Simulation summary

## a free-standing (101) film of 5 cation layers cut from tetragonal (P42/nmc) HfO2, indexed on a 3.6 × 3.6 × 5.2 Å cell, with 4 H2O taken up on each face per 45 Å² cell
r2SCAN+rVV10 results
remark: this method missed its lab check; it may have no barrier to the lower form; only metastable
surface energy γ (mean of both faces, relative to the crystal and free H2O at 0 K): -0.31 J m⁻²
reaction energy per H$_2$O taken up by the bare film (negative if exothermic): -1.304 eV